Calculated properties

crystal & space group & method & remark & formation energy [eV/atom] \\
\hline
rubidium magnesium trichloride (RbMgCl$_{3}$) & P6$_{3}$/mmc & LDA & doubtful: it includes the strain energy of another functional's geometry & -2.11 \\